4H-SiC (P63mc), F on C's site next to Si on C's site, 4H polytype, charge 0, spin 1/2, on the quasi-cubic site of C and the quasi-cubic site of C, about C1 symmetry, nucleus: F with 1 Si at 1.62 Å, part of the defect, 2.19 Å from the atom with the most spin by r2SCAN on HSE06 geometries => net unpaired spin inside the atomic Voronoi polyhedron 0.061 electrons
wurtzite AlN (P63mc), Be on Al's site next to Sc on Al's site, charge +1, C1 symmetry, atom: the defect's Be, with 3 N as neighbours by HSE06 at r2SCAN's lattice => Einstein frequency along the stiffest axis (all other atoms fixed, 72-site supercell, single k-point) 669 cm^-1
the reaction RhH(CO)4* → Rh(CO)4* + H* on Rh(111) precovered with 7.9 CO per nm², 1.01 nm² cell by harmonic transition-state theory on r2SCAN+rVV10//rev-vdW-DF2 (remark: the same calculation in rev-vdW-DF2 missed its lab check on clean surfaces' barriers; a bond is so stretched that an adsorbate may be little more than its pieces; a ligand is bound by another atom than usual; a pose with a barely broken bond is lower; an adsorbed state may be short-lived; only an estimate, as no saddle converged; the slab's lower magnetic state isn't used; may be too fast, as any rise to the separated fragments isn't counted) => log10 of the forward rate constant in s⁻¹ at 200 °C 12.9, log10 of the forward rate constant in s⁻¹ at 300 °C 13.1, log10 of the forward rate constant in s⁻¹ at 400 °C 13.1
a-InGaZnO (In:Ga:Zn = 5:1:6), O atom (bonded to 3 In and 1 Zn; to 3 In without the defect; 2.76 Å from the defect) at an O vacancy holding one H (charge -1; as H on metal; the missing O was bonded to 4 In; nearest metals In at 1.5 Å, In at 2.1 Å, In at 2.2 Å, In at 2.5 Å and Zn at 3.7 Å) by LAK on r2SCAN geometries (remark: such values missed their lab check; a learned potential made the glass; it may ionize in a larger cell; metals trap two of the electrons, and in HSE06 such forms are almost never as stable as charge +1) => C_Q (e²qQ/h) of ¹⁷O 2.38 MHz
an O vacancy with added NH near the interface of amorphous Al2O3 on ZnO(11-20), 0.5 Å into the amorphous Al2O3 from interface 1 by r²SCAN (remark: one site in one model; one charge is only metastable; the glass itself may hold the carrier; the passivant doesn't stay bonded at the defect; the same calculation in HSE06 missed its lab check) => thermodynamic charge-state transition energy (+1/0) from the valence band top of ZnO 0.01 eV
hydroxyl-covered monoclinic HfO2(-111) with OH densities of 2.3 nm⁻² (terminal) and 2.3 nm⁻² (bridging), N atom (in C8H20HfN2; bonded to 2 C and Hf) of the adsorbed product of the step O-H* + O-Hf(NEt2)3* → (O)2Hf(NEt2)2* + HNEt2 (earlier: Hf(NEt2)4 binds at O-H and loses NEt2 as HNEt2), surface coverage 0.76 nm⁻² by PBEsol ΔSCF on r2SCAN+rVV10 geometries (remark: not checked against measurements; the product may have lower forms) => nitrogen 1s core-electron binding-energy shift relative to N bonded to 2 C and Hf in gaseous Hf(NEt2)4 -0.20 eV
α-cristobalite SiO2(101) with 4.9 Si-H per nm², recoil ejection of Si from the surface, kick along the outward normal to the Si atom, which has 4 Si-O bonds to the surface and lies 2.36 Å below the highest atom, 1.63 nm² cell at 0 K, one trajectory after a recoil of 30.41 eV by r2SCAN molecular dynamics => potential energy change at 37.11 fs 21.07 eV, potential energy change at 46.88 fs 22.31 eV, potential energy change at 60.88 fs 23.25 eV, potential energy change at 97.14 fs 23.91 eV, potential energy change at 127.14 fs 23.21 eV
bare (10-10) face of GaN, surface N atom (bonded to 3 Ga, and to Zr of the adsorbate; 0.1 Å below the adsorbate-free surface's top heavy atom; one of 2 alike) beside intact adsorbed ZrCl4, surface coverage 1.01 nm⁻² by HSE06 ΔSCF on r2SCAN+rVV10 geometries (remark: its lab check passed, but had no case like this) => BE(N 1s) relative to E_vac of the surface prior to adsorption (single-line experimental calibration) 401.84 eV, ΔEB(N 1s) relative to the substrate line 0.05 eV
amorphous In-Zn-O with In:Zn = 5:1, O atom (bonded to 4 In at 2.12 to 2.39 Å), quenched structure 3, no defects by r²SCAN (remark: such values missed their lab check; a learned potential made the glass; the sign means little, as η is near 1) => C_Q (e²qQ/h) of ¹⁷O 2.68 MHz, asymmetry ηQ of the quadrupole coupling tensor 0.99
short-circuited Ru(0001)/Hf0.5Zr0.5O2(111)/Ru(0001) capacitor with a polar Pca2_1 film, 6 cation planes thick, ordered alloy, hcp Ru strained to fit the film, abrupt single-domain model, polarization counted from cubic fluorite, with Al in place of the metal of the electrode's first plane at its top interface by TASK on r2SCAN+rVV10 geometries (remark: not checked against measurements; such voltages were far off in lab checks, mostly with the wrong sign) => top-minus-bottom electron barrier asymmetry at D = 0, expressed as a voltage -0.55 V
reaction Al(N(CH3)2)2(CH3O)* → Al(N(CH3)2)(CH3O)* + N(CH3)2* on Al-terminated D023-ZrAl3(110) by harmonic transition-state theory on RPBE//rev-vdW-DF2 => log10 of the forward rate constant in s⁻¹ at 200 °C 8.1, log10 of the forward rate constant in s⁻¹ at 300 °C 9.2, log10 of the forward rate constant in s⁻¹ at 400 °C 10.0, log10 of the reverse rate constant in s⁻¹ at 300 °C, per site at unit coverages 5.8, log₁₀ of the surface reaction probability per collision from the gas phase at 300 °C 0.0
ZnTe, tellurium-site chlorine (Cl_Te), lowest formation energy configuration for each q by DD-r2SCAN (remark: not checked against measurements) => V_rel (q = +1, EF = VBM) 2.0 Å³, ΔV_rel (q = +1, EF = EC) 18.8 Å³, change in formation energy per unit tensile biaxial strain in the (001) plane for charge state +1 with the Fermi level at the valence band maximum -6 meV/%, minimum ∂E_form/∂ε over orientations, uniaxial tension along [110] with lateral relaxation, charge state +1, Fermi level at Ev -12 meV/%, upper limit over orientations of the formation energy vs. tensile strain slope, uniaxial stress along [110], charge +1, Fermi energy at the valence band edge 6 meV/%